Simulation summary

an independent-particle absorption spectrum (r²SCAN, shifted to HSE06's gap) predicts that Sc2TiO5 (Cmc21, No. 36) (gap: HSE06, wavelength: 589, thickness: 500) has a calculated absorption onset relative to the band gap of 0.06 eV, a refractive index n (λ = 589 nm) of 2.06 and a birefringence (λ = 589 nm) of 0.045.

an independent-particle absorption spectrum (r²SCAN, shifted to HSE06's gap) gives Al2MoO6 (P42/mnm, No. 136) (gap: HSE06, wavelength: 589, thickness: 500) a calculated absorption onset relative to the band gap of 0.91 eV, a refractive index n (λ = 589 nm) of 2.45 and a birefringence (λ = 589 nm) of 0.148.

an independent-particle absorption spectrum (r²SCAN, shifted to HSE06's gap) gives RbBaTaS4 (Pnma) (gap: HSE06, wavelength: 589, thickness: 500) a calculated absorption onset relative to the band gap of 0.03 eV, a refractive index n (λ = 589 nm) of 2.28 and a birefringence (λ = 589 nm) of 0.035.

an independent-particle absorption spectrum (r²SCAN, shifted to HSE06's gap) predicts that SrZnO2 (Pnma) (gap: HSE06, wavelength: 589, thickness: 500) has a calculated absorption onset relative to the band gap of 0.05 eV, a refractive index n (λ = 589 nm) of 1.94 and a birefringence (λ = 589 nm) of 0.043.

an independent-particle absorption spectrum (r²SCAN+rVV10, shifted to HSE06's gap) gives MgCd3Se4 (P-43m, No. 215) (gap: HSE06, wavelength: 589, thickness: 500) a calculated absorption onset relative to the band gap of 0.02 eV, a refractive index n (λ = 589 nm) of 2.67 and a birefringence (λ = 589 nm) of 0.000.

an independent-particle absorption spectrum (r²SCAN, shifted to HSE06's gap) gives Cu7TlP16 (P1, No. 1) (gap: HSE06, wavelength: 589, thickness: 500) a calculated absorption onset relative to the band gap of 0.55 eV, a refractive index n (λ = 589 nm) of 4.25 and a birefringence (λ = 589 nm) of 0.239.

an independent-particle absorption spectrum (r²SCAN+rVV10, shifted to HSE06's gap) predicts that BaHfN2 (P4/nmm, No. 129) (gap: HSE06, wavelength: 589, thickness: 500) has a calculated absorption onset relative to the band gap of 0.05 eV, a refractive index n (λ = 589 nm) of 2.72 and a birefringence (λ = 589 nm) of 0.067.

an independent-particle absorption spectrum (r²SCAN, shifted to HSE06's gap) gives BaAl2Se4 (Cccm) (gap: HSE06, wavelength: 589, thickness: 500) a calculated absorption onset relative to the band gap of 0.33 eV, a refractive index n (λ = 589 nm) of 2.28 and a birefringence (λ = 589 nm) of 0.080.

an independent-particle absorption spectrum (r²SCAN, shifted to HSE06's gap) gives spinel ZnIn2O4 (Fd-3m) (gap: HSE06, wavelength: 589, thickness: 500) a calculated absorption onset relative to the band gap of 0.47 eV, a refractive index n (λ = 589 nm) of 2.02 and a birefringence (λ = 589 nm) of 0.000.

an independent-particle absorption spectrum (r²SCAN, shifted to HSE06's gap) predicts that BaCuSeF (P4/nmm, No. 129) (gap: HSE06, wavelength: 589, thickness: 500) has a calculated absorption onset relative to the band gap of 0.28 eV, a refractive index n (λ = 589 nm) of 2.45 and a birefringence (λ = 589 nm) of 0.214.

an independent-particle absorption spectrum (r²SCAN, shifted to HSE06's gap) predicts that ScInS3 (Cmc21, No. 36) (gap: HSE06, wavelength: 589, thickness: 500) has a calculated absorption onset relative to the band gap of 0.26 eV, a refractive index n (λ = 589 nm) of 2.59 and a birefringence (λ = 589 nm) of 0.260.

an independent-particle absorption spectrum (r²SCAN, shifted to HSE06's gap) predicts that α-BaZn2P2 (gap: HSE06, wavelength: 589, thickness: 500) has a calculated absorption onset relative to the band gap of 0.81 eV, a refractive index n (λ = 589 nm) of 3.85 and a birefringence (λ = 589 nm) of 0.369.

an independent-particle absorption spectrum (r²SCAN, shifted to HSE06's gap) gives Nd2PdO4 (Cmce, No. 64) (gap: HSE06, wavelength: 589, thickness: 500) (remark: 4f levels left out) a calculated absorption onset relative to the band gap of 0.81 eV, a refractive index n (λ = 589 nm) of 2.88 and a birefringence (λ = 589 nm) of 1.074.

an independent-particle absorption spectrum (r²SCAN, shifted to HSE06's gap) gives BaSr2O3 (P-3m1, No. 164) (gap: HSE06, wavelength: 589, thickness: 500) a calculated absorption onset relative to the band gap of 0.01 eV, a refractive index n (λ = 589 nm) of 1.90 and a birefringence (λ = 589 nm) of 0.002.

an independent-particle absorption spectrum (r²SCAN, shifted to HSE06's gap) predicts that stannite-type CuZn2GaSe4 (gap: HSE06, wavelength: 589, thickness: 500) has a calculated absorption onset relative to the band gap of 0.08 eV, a refractive index n (λ = 589 nm) of 2.89 and a birefringence (λ = 589 nm) of 0.067.

an independent-particle absorption spectrum (r²SCAN+rVV10, shifted to HSE06's gap) gives Ti4SnO10 (P-1) (gap: HSE06, wavelength: 589, thickness: 500) a calculated absorption onset relative to the band gap of 0.54 eV, a refractive index n (λ = 589 nm) of 2.42 and a birefringence (λ = 589 nm) of 0.196.

an independent-particle absorption spectrum (r²SCAN, shifted to HSE06's gap) gives CsTlO (C2/m, No. 12) (gap: HSE06, wavelength: 589, thickness: 500) a calculated absorption onset relative to the band gap of 0.42 eV, a refractive index n (λ = 589 nm) of 2.34 and a birefringence (λ = 589 nm) of 0.059.

an independent-particle absorption spectrum (r²SCAN, shifted to HSE06's gap) predicts that Al4Ge2O8(OH)F3 (Pc, No. 7) (gap: HSE06, wavelength: 589, thickness: 500) has a calculated absorption onset relative to the band gap of 0.32 eV, a refractive index n (λ = 589 nm) of 1.66 and a birefringence (λ = 589 nm) of 0.007.

an independent-particle absorption spectrum (r²SCAN, shifted to HSE06's gap) gives Cu2SiS3 (Cmc21) (gap: HSE06, wavelength: 589, thickness: 500) a calculated absorption onset relative to the band gap of 0.51 eV, a refractive index n (λ = 589 nm) of 2.83 and a birefringence (λ = 589 nm) of 0.127.

an independent-particle absorption spectrum (r²SCAN+U, shifted to HSE06's gap) gives Gd2MoO6 (C2/c) (gap: HSE06, wavelength: 589, thickness: 500) a calculated absorption onset relative to the band gap of 0.45 eV, a refractive index n (λ = 589 nm) of 2.22 and a birefringence (λ = 589 nm) of 0.105.

an independent-particle absorption spectrum (r²SCAN+rVV10, shifted to HSE06's gap) predicts that Rb4MgCl6 (R-3c, No. 167) (gap: HSE06, wavelength: 589, thickness: 500) has a calculated absorption onset relative to the band gap of 0.05 eV, a refractive index n (λ = 589 nm) of 1.61 and a birefringence (λ = 589 nm) of 0.009.

an independent-particle absorption spectrum (r²SCAN+U, shifted to HSE06's gap) predicts that Ga4V2O9 (C2/m, No. 12) (gap: HSE06, wavelength: 589, thickness: 500) has a calculated absorption onset relative to the band gap of 0.03 eV, a refractive index n (λ = 589 nm) of 1.96 and a birefringence (λ = 589 nm) of 0.061.

an independent-particle absorption spectrum (r²SCAN, shifted to HSE06's gap) predicts that Sr24Hf6O35Te (P1, No. 1) (gap: HSE06, wavelength: 589, thickness: 500) has a calculated absorption onset relative to the band gap of 0.29 eV, a refractive index n (λ = 589 nm) of 1.97 and a birefringence (λ = 589 nm) of 0.047.

an independent-particle absorption spectrum (r²SCAN+rVV10, shifted to G0W0's gap) predicts that Cs2BaP2O7 (P21/c) (gap: G0W0, wavelength: 589, thickness: 500) has a calculated absorption onset relative to the band gap of 0.80 eV, a refractive index n (λ = 589 nm) of 1.59 and a birefringence (λ = 589 nm) of 0.023.

r²SCAN+U gives TiV2O4 (Fd-3m) (gap: own, wavelength: 589, thickness: 500) a calculated absorption onset relative to the band gap of 0.12 eV, a calculated Kane energy parameter of the lowest vertical band-to-band transition of 0.01 eV, a refractive index n (λ = 589 nm) of 3.42 and a birefringence (λ = 589 nm) of 0.686.

an independent-particle absorption spectrum (r²SCAN, shifted to HSE06's gap) predicts that stannite Cu2MgSnS4 (gap: HSE06, wavelength: 589, thickness: 500) has a calculated absorption onset relative to the band gap of 0.03 eV, a refractive index n (λ = 589 nm) of 2.77 and a birefringence (λ = 589 nm) of 0.253.

an independent-particle absorption spectrum (r²SCAN, shifted to HSE06's gap) predicts that Ag4HgGe2S7 (Cc, No. 9) (gap: HSE06, wavelength: 589, thickness: 500) has a calculated absorption onset relative to the band gap of 0.08 eV, a refractive index n (λ = 589 nm) of 2.83 and a birefringence (λ = 589 nm) of 0.120.

an independent-particle absorption spectrum (r²SCAN, shifted to HSE06's gap) gives Cu2CdSiSe4 (Pmn21) (gap: HSE06, wavelength: 589, thickness: 500) a calculated absorption onset relative to the band gap of 0.15 eV, a refractive index n (λ = 589 nm) of 2.91 and a birefringence (λ = 589 nm) of 0.133.